Simulation summary

| Formula | Symmetry | Case | Functional | Calculated band-gap energy [eV] | experiment |
|---|---|---|---|---|---|
| BaAl2O4 | P6_322, No. 182 | ε_[1-100] = +0.75%, uniaxial | HSE06 | 5.58 | unstrained BaAl2O4 (P63): band gap 5.8 eV (approximate) |
| Hf2MnPd | Fm-3m | - | HSE06 | 0.00 | - |
| ScSeF | C2/m, No. 12 | under biaxial strain of +2.25% in the (001) plane | evGW@r2SCAN | 4.21 | - |
| Nb2Pt | I4/mcm, No. 140 | under biaxial strain of -1.6% in the (001) plane | HSE06 | 0.00 | unstrained Nb2Pt (P42/mnm): band gap 0 eV (a metal, no gap) |